Relaxed structures from a DFT study of S on C's site at the C core of the 30° Shockley partial in SiC (F-43m)

They can include metastable forms and reference structures, such as a clean host or a free molecule. Learned potentials proposed many of the starting structures, and made any amorphous part.

The defect in the dipole's cell (C287SSi288), relaxed in r2SCAN:
576
Lattice="16.4965 -15.1155 0.7512 15.6266 15.1155 -0.6638 0 0 12.3218" pbc="T T T"
C 9.607 7.232 -0.277
Si 20.334 5.334 -0.166
C 20.308 7.215 -0.168
Si 22.074 7.821 -0.224
Si 11.403 7.855 -0.192
C 11.422 9.749 -0.17
C 13.224 4.718 -0.148
C 18.568 4.71 -0.126
Si 15.005 5.339 -0.125
C 14.985 7.226 -0.134
Si 16.763 7.848 -0.128
C 16.768 9.737 -0.101
Si 13.215 10.37 -0.107
Si 18.543 10.36 -0.118
C 18.558 12.248 -0.065
Si 11.704 0.335 0.036
C 13.265 12.261 -0.035
Si 15.06 12.898 -0.014
C 9.991 -0.313 0.11
Si 20.634 -2.189 0.175
Si 10.298 -2.119 0.201
C 22.521 -5.332 0.314
C 24.322 -2.759 0.331
Si 8.248 -5.127 0.368
Si 24.314 -4.68 0.384
S 8.294 -3.006 0.376
C 6.433 -5.413 0.46
Si 4.681 -2.224 0.555
Si 26.147 -2.174 0.652
C 4.734 -0.33 0.664
C 31.681 -0.322 0.848
Si 3.039 0.324 0.75
Si 29.926 0.318 0.899
C 3.236 2.212 0.918
C 26.304 -0.286 0.956
Si 5.053 2.834 0.977
Si 26.524 2.891 1.14
C 5.098 4.719 1.058
C 26.547 4.762 1.174
Si 6.904 5.325 1.187
Si 8.708 7.876 1.237
C 7.366 -0.493 1.266
C 8.784 2.15 1.313
C 24.753 2.346 1.258
C 10.523 4.706 1.322
Si 22.992 5.377 1.292
C 22.98 7.248 1.303
Si 10.57 2.818 1.381
Si 21.27 2.841 1.4
C 15.902 4.711 1.423
C 21.233 4.725 1.366
Si 12.314 5.337 1.376
Si 17.675 5.336 1.415
C 12.302 7.227 1.361
C 17.653 7.222 1.408
Si 19.423 7.844 1.386
Si 14.089 7.851 1.404
C 14.102 9.742 1.432
C 19.422 9.729 1.407
C 23.088 -0.309 1.489
Si 19.601 0.318 1.547
C 14.182 2.198 1.465
C 19.515 2.203 1.462
Si 15.953 2.825 1.468
Si 15.886 10.368 1.45
C 15.926 12.259 1.513
Si 17.706 12.896 1.505
C 12.534 -0.321 1.617
C 17.847 -0.319 1.579
Si 9.011 0.287 1.578
Si 14.291 0.312 1.58
Si 24.727 0.527 1.593
C 14.402 -12.903 1.696
Si 16.184 -12.27 1.675
C 16.232 -10.383 1.733
Si 18.017 -9.752 1.744
Si 16.226 -4.719 1.737
C 16.181 -2.836 1.687
Si 12.656 -2.203 1.714
Si 17.947 -2.204 1.681
Si 12.693 -9.738 1.782
C 12.695 -7.859 1.8
C 18.034 -7.864 1.765
Si 14.469 -7.232 1.768
Si 19.821 -7.236 1.799
C 14.451 -5.35 1.753
C 19.814 -5.347 1.779
Si 10.905 -4.743 1.818
Si 21.598 -4.711 1.826
C 10.882 -2.851 1.79
C 21.558 -2.823 1.76
Si 23.334 -2.158 1.783
C 23.416 -7.883 1.915
Si 9.145 -7.284 1.911
C 9.136 -5.4 1.933
C 25.219 -5.329 1.961
Si 5.56 -4.773 2.026
Si 27.024 -4.726 2.11
C 5.535 -2.89 2.064
Si 7.21 -2.18 2.076
Si 5.771 0.303 2.129
C 27.064 -2.833 2.187
Si 28.88 -2.216 2.264
C 2.186 -0.325 2.283
Si 0.436 0.317 2.331
C 29.03 -0.323 2.418
Si 27.296 0.323 2.506
C 5.985 2.163 2.509
C 27.38 2.223 2.649
Si 25.665 5.375 2.739
Si 7.82 2.753 2.782
Si 23.891 2.944 2.827
C 7.812 4.667 2.762
C 23.878 4.797 2.819
Si 9.607 5.324 2.837
C 9.607 7.23 2.804
C 22.164 2.224 2.941
C 13.217 4.707 2.933
Si 20.341 5.346 2.914
C 14.984 7.223 2.947
C 20.32 7.23 2.911
Si 11.401 7.855 2.888
Si 22.09 7.859 2.86
C 11.418 9.752 2.911
Si 22.223 0.331 3.039
C 11.481 2.186 2.96
C 16.856 2.197 3.019
Si 13.268 2.818 2.986
Si 18.618 2.829 2.997
C 18.573 4.715 2.954
Si 15.001 5.334 2.955
Si 16.764 7.848 2.954
C 16.77 9.738 2.98
Si 13.212 10.371 2.975
Si 18.545 10.361 2.967
C 13.255 12.263 3.048
C 18.576 12.256 3.022
C 15.195 -0.322 3.124
C 20.487 -0.31 3.115
Si 11.596 0.307 3.13
Si 16.949 0.31 3.106
Si 15.049 12.897 3.069
C 17.059 -12.904 3.205
Si 18.852 -12.27 3.217
C 18.858 -2.833 3.246
Si 15.287 -2.207 3.216
C 9.791 -0.341 3.211
Si 13.529 -12.266 3.256
C 13.569 -10.377 3.307
C 18.906 -10.382 3.285
Si 20.701 -9.758 3.34
Si 15.349 -9.749 3.283
C 15.358 -7.863 3.304
Si 17.139 -7.234 3.303
C 11.791 -5.36 3.342
C 17.124 -5.348 3.287
Si 13.563 -4.729 3.297
Si 18.905 -4.719 3.302
C 13.526 -2.845 3.251
Si 9.956 -2.213 3.325
Si 20.631 -2.195 3.261
C 10.039 -7.876 3.422
C 20.722 -7.864 3.354
Si 11.812 -7.239 3.352
Si 22.517 -7.236 3.428
C 22.523 -5.329 3.394
C 24.331 -2.749 3.407
C 6.451 -5.373 3.542
Si 8.215 -4.744 3.467
Si 24.317 -4.676 3.463
C 8.181 -2.812 3.493
Si 4.723 -2.237 3.659
Si 26.177 -2.186 3.73
C 4.933 -0.345 3.725
Si 3.13 0.312 3.816
C 31.653 -0.323 3.934
C 26.42 -0.318 4.048
Si 29.904 0.318 3.99
Si 24.774 0.526 3.957
C 3.257 2.201 3.992
Si 5.068 2.818 4.055
C 5.103 4.711 4.131
Si 26.539 2.899 4.225
C 24.783 2.34 4.344
C 26.554 4.767 4.256
Si 6.906 5.323 4.264
Si 8.707 7.876 4.317
C 8.749 2.128 4.414
C 10.515 4.694 4.405
C 21.233 4.73 4.446
Si 22.992 5.388 4.376
C 12.299 7.222 4.441
C 22.982 7.257 4.38
C 14.182 2.194 4.544
C 19.512 2.205 4.542
Si 10.553 2.799 4.467
Si 15.952 2.823 4.548
Si 21.267 2.845 4.484
C 15.902 4.709 4.503
Si 12.309 5.329 4.457
Si 17.675 5.336 4.495
C 17.654 7.221 4.489
Si 14.088 7.848 4.484
Si 19.427 7.846 4.463
C 14.101 9.739 4.511
C 19.422 9.727 4.489
Si 15.885 10.367 4.53
C 23.197 -0.273 4.594
Si 14.287 0.308 4.639
Si 19.59 0.319 4.637
C 15.924 12.258 4.59
Si 17.703 12.896 4.58
C 12.533 -0.33 4.662
C 17.84 -0.319 4.664
C 14.395 -12.903 4.777
Si 16.178 -12.269 4.757
C 16.23 -10.381 4.815
Si 18.016 -9.749 4.825
C 18.035 -7.862 4.846
Si 14.47 -7.231 4.849
C 14.451 -5.35 4.837
Si 16.225 -4.72 4.821
C 10.859 -2.859 4.835
C 16.179 -2.836 4.77
C 21.576 -2.809 4.84
Si 12.617 -2.214 4.776
Si 17.945 -2.203 4.763
Si 8.93 0.266 4.824
Si 12.696 -9.735 4.865
C 12.695 -7.856 4.884
Si 19.822 -7.233 4.881
C 19.818 -5.342 4.859
Si 10.893 -4.737 4.881
Si 21.605 -4.703 4.906
Si 23.363 -2.14 4.87
C 23.416 -7.885 4.994
Si 9.135 -7.254 4.967
C 9.126 -5.384 4.96
C 25.218 -5.329 5.042
Si 5.562 -4.771 5.114
Si 7.325 -2.29 5.134
Si 27.021 -4.727 5.195
C 5.566 -2.901 5.162
C 27.059 -2.834 5.281
C 2.195 -0.324 5.329
Si 28.872 -2.21 5.353
Si 0.443 0.317 5.389
Si 5.714 0.299 5.376
C 29.006 -0.317 5.521
Si 27.25 0.335 5.606
C 5.953 2.181 5.607
C 7.334 -0.484 5.683
C 27.38 2.227 5.734
C 7.806 4.675 5.844
Si 25.659 5.386 5.814
Si 7.798 2.765 5.87
Si 23.896 2.905 5.895
C 23.882 4.779 5.893
Si 9.605 5.325 5.917
C 9.606 7.231 5.883
Si 22.091 7.858 5.937
C 11.498 2.186 6.039
C 22.161 2.227 6.015
C 13.221 4.711 6.013
C 18.571 4.714 6.035
Si 15.002 5.335 6.036
Si 20.339 5.344 5.995
C 14.983 7.223 6.027
C 20.32 7.226 5.992
Si 16.762 7.847 6.033
Si 11.402 7.853 5.969
C 11.421 9.748 5.991
Si 18.541 10.36 6.043
Si 22.258 0.343 6.101
C 16.853 2.197 6.101
Si 13.273 2.824 6.063
Si 18.617 2.828 6.078
C 16.766 9.735 6.06
Si 13.214 10.369 6.054
C 18.558 12.247 6.098
C 13.262 12.261 6.126
Si 15.056 12.898 6.147
C 15.177 -0.321 6.205
C 20.505 -0.304 6.178
Si 11.671 0.299 6.198
Si 16.938 0.31 6.186
C 17.061 -12.904 6.28
Si 13.528 -12.266 6.34
Si 18.856 -12.272 6.292
C 13.507 -2.839 6.324
C 18.863 -2.831 6.323
Si 15.272 -2.207 6.295
Si 20.635 -2.188 6.336
C 9.973 -0.361 6.272
C 13.571 -10.378 6.388
C 18.907 -10.384 6.361
Si 20.703 -9.763 6.416
Si 15.349 -9.749 6.365
C 15.36 -7.863 6.384
C 20.723 -7.868 6.433
Si 11.803 -7.232 6.434
Si 17.14 -7.234 6.383
C 11.779 -5.35 6.423
C 17.128 -5.348 6.367
Si 13.554 -4.721 6.373
Si 18.907 -4.718 6.382
Si 9.996 -2.248 6.386
C 10.027 -7.853 6.494
Si 22.516 -7.239 6.508
C 22.521 -5.332 6.475
Si 8.251 -4.822 6.532
Si 24.314 -4.68 6.545
C 8.275 -2.998 6.526
C 24.322 -2.759 6.492
C 6.46 -5.391 6.62
Si 4.691 -2.234 6.718
Si 26.147 -2.174 6.813
C 4.73 -0.337 6.826
Si 3.042 0.322 6.911
C 31.68 -0.322 7.01
C 26.304 -0.286 7.117
Si 29.925 0.318 7.061
C 3.235 2.211 7.079
Si 5.055 2.826 7.138
C 5.098 4.716 7.219
Si 26.525 2.891 7.299
C 26.549 4.762 7.331
Si 6.904 5.324 7.347
C 7.367 -0.497 7.423
C 24.753 2.347 7.418
Si 8.707 7.876 7.397
C 8.783 2.149 7.474
Si 10.567 2.813 7.539
C 10.523 4.704 7.482
C 21.235 4.729 7.526
Si 12.313 5.335 7.536
Si 22.994 5.386 7.45
C 12.302 7.226 7.522
C 22.984 7.256 7.46
Si 19.428 7.847 7.543
C 23.089 -0.309 7.649
C 14.18 2.195 7.627
C 19.517 2.205 7.623
Si 15.952 2.824 7.629
Si 21.271 2.844 7.56
C 15.902 4.711 7.584
Si 17.675 5.337 7.575
C 17.655 7.222 7.569
Si 14.089 7.85 7.564
C 14.101 9.741 7.593
C 19.426 9.73 7.565
Si 15.885 10.367 7.611
C 17.848 -0.318 7.738
Si 9.004 0.277 7.725
Si 14.285 0.309 7.738
Si 19.602 0.319 7.707
C 15.924 12.258 7.674
Si 17.703 12.895 7.66
Si 16.184 -12.271 7.837
C 16.183 -2.835 7.843
Si 17.949 -2.203 7.84
C 12.529 -0.325 7.773
Si 24.727 0.528 7.753
C 14.402 -12.903 7.857
C 16.233 -10.383 7.895
Si 18.018 -9.752 7.906
Si 12.694 -9.738 7.942
C 18.034 -7.864 7.926
Si 14.47 -7.231 7.928
C 14.452 -5.349 7.912
C 19.814 -5.347 7.94
Si 16.226 -4.719 7.896
C 10.859 -2.852 7.938
C 21.559 -2.822 7.921
Si 12.62 -2.206 7.859
Si 23.334 -2.158 7.943
C 12.696 -7.858 7.959
Si 19.821 -7.236 7.96
Si 10.892 -4.734 7.979
Si 21.599 -4.71 7.986
Si 7.349 -2.301 7.982
C 23.415 -7.883 8.076
Si 9.138 -7.25 8.056
C 9.126 -5.378 8.074
C 25.219 -5.329 8.121
Si 5.569 -4.766 8.17
C 5.581 -2.892 8.204
Si 27.023 -4.726 8.271
C 27.064 -2.833 8.349
Si 5.795 0.28 8.277
Si 28.879 -2.216 8.425
C 2.186 -0.326 8.444
Si 0.437 0.317 8.492
C 29.029 -0.323 8.579
Si 27.296 0.323 8.667
C 5.987 2.155 8.669
C 27.38 2.224 8.809
Si 7.817 2.753 8.936
C 7.812 4.668 8.922
Si 25.666 5.375 8.891
Si 23.892 2.945 8.986
C 23.879 4.798 8.977
Si 9.607 5.325 8.995
C 9.606 7.231 8.964
Si 11.401 7.856 9.048
Si 22.091 7.859 9.014
C 11.483 2.189 9.121
C 22.164 2.225 9.101
Si 13.269 2.82 9.146
C 13.218 4.709 9.093
C 18.574 4.716 9.115
Si 15.001 5.335 9.115
Si 20.342 5.346 9.074
C 14.984 7.224 9.107
C 20.321 7.23 9.071
Si 16.764 7.848 9.113
C 16.771 9.738 9.14
C 11.418 9.752 9.072
Si 13.212 10.371 9.135
Si 18.547 10.359 9.12
Si 22.223 0.331 9.199
C 16.857 2.199 9.18
Si 18.619 2.83 9.157
C 13.255 12.263 9.209
C 18.58 12.254 9.172
Si 15.049 12.897 9.229
C 15.197 -0.32 9.282
C 20.488 -0.31 9.275
Si 11.599 0.31 9.284
Si 16.95 0.311 9.265
C 17.059 -12.904 9.366
Si 13.529 -12.265 9.416
Si 18.853 -12.271 9.376
C 18.906 -10.383 9.447
Si 15.349 -9.748 9.444
C 17.125 -5.347 9.447
C 13.53 -2.841 9.393
C 18.859 -2.833 9.406
Si 15.289 -2.204 9.368
Si 20.631 -2.194 9.421
C 9.797 -0.337 9.371
C 13.569 -10.376 9.467
Si 20.701 -9.758 9.499
C 15.359 -7.862 9.464
C 20.723 -7.864 9.514
Si 11.814 -7.238 9.509
Si 17.139 -7.233 9.463
C 11.794 -5.359 9.5
Si 13.565 -4.726 9.453
Si 18.905 -4.719 9.462
Si 9.958 -2.208 9.461
C 10.041 -7.875 9.564
Si 22.517 -7.236 9.588
C 22.523 -5.328 9.555
Si 8.216 -4.743 9.603
Si 24.317 -4.676 9.624
C 8.179 -2.808 9.593
C 24.331 -2.749 9.569
C 6.454 -5.373 9.7
Si 4.727 -2.243 9.771
Si 26.177 -2.186 9.891
C 4.947 -0.351 9.882
Si 3.137 0.308 9.973
C 31.653 -0.323 10.095
Si 24.774 0.526 10.117
C 26.42 -0.318 10.209
Si 29.904 0.318 10.151
C 3.26 2.199 10.153
Si 5.071 2.819 10.207
C 5.104 4.712 10.292
Si 26.538 2.899 10.384
C 26.553 4.767 10.413
Si 6.906 5.324 10.423
C 24.782 2.341 10.505
Si 22.991 5.38 10.534
C 22.98 7.251 10.538
Si 8.707 7.876 10.477
C 8.751 2.134 10.575
Si 10.558 2.808 10.624
Si 21.267 2.843 10.644
C 10.516 4.699 10.564
C 21.232 4.727 10.607
Si 12.311 5.333 10.617
C 12.3 7.225 10.601
C 17.653 7.221 10.649
Si 14.089 7.85 10.644
Si 19.424 7.843 10.621
C 19.422 9.726 10.648
C 14.185 2.199 10.704
C 19.512 2.204 10.703
Si 15.955 2.825 10.708
C 15.903 4.712 10.663
Si 17.675 5.336 10.655
C 14.103 9.74 10.672
Si 15.887 10.367 10.689
C 15.928 12.259 10.749
Si 17.708 12.896 10.735
C 12.541 -0.322 10.82
C 17.84 -0.318 10.824
C 23.197 -0.273 10.755
Si 14.296 0.315 10.797
Si 19.59 0.318 10.797
C 14.395 -12.902 10.938
Si 16.179 -12.269 10.917
C 16.18 -2.834 10.927
Si 12.657 -2.207 10.918
Si 17.946 -2.203 10.922
C 16.23 -10.381 10.975
Si 12.696 -9.735 11.025
Si 18.016 -9.749 10.986
C 12.696 -7.855 11.042
C 18.034 -7.861 11.007
Si 14.471 -7.23 11.008
Si 19.822 -7.232 11.041
C 14.453 -5.348 10.995
C 19.817 -5.341 11.02
Si 10.913 -4.744 11.039
Si 16.226 -4.718 10.98
C 10.894 -2.859 10.965
C 21.576 -2.809 11.001
Si 23.363 -2.14 11.031
Si 8.943 0.282 10.967
Si 9.146 -7.287 11.108
C 9.14 -5.406 11.098
Si 21.605 -4.703 11.067
Si 7.205 -2.178 11.063
C 23.416 -7.884 11.155
C 25.218 -5.328 11.202
Si 5.559 -4.781 11.257
C 5.545 -2.905 11.311
Si 27.021 -4.726 11.356
C 27.059 -2.834 11.442
Si 28.873 -2.21 11.514
C 2.2 -0.324 11.488
Si 0.445 0.317 11.548
Si 5.706 0.319 11.535
C 29.005 -0.316 11.682
C 7.338 -0.474 11.839
Si 27.249 0.336 11.767
C 5.955 2.188 11.768
C 27.379 2.229 11.895
Si 7.801 2.771 12.03
C 7.807 4.678 12.005
Si 25.661 5.378 11.975
Si 23.896 2.902 12.056
C 23.881 4.777 12.054
Si 9.606 5.328 12.077
C 11.507 2.206 12.197
C 22.161 2.225 12.176
Si 13.283 2.836 12.223
Si 18.616 2.826 12.239
C 20.504 -0.304 12.339
Si 16.941 0.31 12.347
Si 22.257 0.342 12.262
C 16.854 2.196 12.262
C 17.063 -12.905 12.44
C 15.179 -0.32 12.366
Si 13.528 -12.266 12.5
Si 18.857 -12.271 12.451
C 13.57 -10.377 12.549
C 18.908 -10.384 12.521
Si 15.348 -9.748 12.526
C 15.359 -7.862 12.545
Si 17.14 -7.233 12.543
C 17.127 -5.348 12.528
Si 13.564 -4.722 12.533
Si 18.906 -4.718 12.543
C 13.517 -2.839 12.484
C 18.861 -2.831 12.485
Si 15.282 -2.207 12.456
Si 20.703 -9.762 12.575
C 20.723 -7.867 12.593
Si 11.808 -7.239 12.594
C 11.784 -5.353 12.583
C 10.03 -7.86 12.654
Si 22.516 -7.238 12.668
